Q: What does HSE06 ΔSCF on r2SCAN+rVV10 geometries give for a surface Zn atom (bonded to 4 O; 1.2 Å below the adsorbate-free surface's top heavy atom) beside intact adsorbed H2S on hydroxylated (0001) surface of wurtzite ZnO with 5.6 bridging OH groups per nm² (θ = 0.92 nm⁻²) (remark: its lab check passed, but had no case like this; the slab has an unscreened polarization field; the slab's own field lowers the top's lines by roughly 0.2 eV against the substrate's; its calibration, in a metal, may not carry over; at best metastable, as a reacted form is lower; a bond of the surface opens)?
A: The binding energy E_b of the zinc 2p3/2 level with respect to the vacuum level of the surface without adsorbates (calibrated to one measured line) is 1024.14 eV.

Task: estimate the DFT-r2SCAN result for a Si atom (bonded to 4 O at 1.58 to 1.69 Å; bonded to the added O; 2.8 Å into the amorphous SiO2 from the electrode's outer plane) at interstitial O (1.8 Å into the amorphous SiO2 from the electrode's outer plane) in a stack of amorphous SiO2 between TiN(001) electrodes with 1.7 more O per nm² (remark: one small model of the interface).
Answer: ground-state atoms-in-molecules (AIM) charge on Si 3.35 e and number of electrons gained by the core-ionized atom in bands within ~1 eV of E_F 0.01